| compound | symmetry | method | calculated Eg (direct) [eV] | calculated fundamental gap including spin–orbit effects [eV] | lab value |
|---|---|---|---|---|---|
| Li2BaGeSe4 | I-42m | DFT-HSE06 | 2.30 | 2.29 | band gap = 2.4 eV (tetragonal) |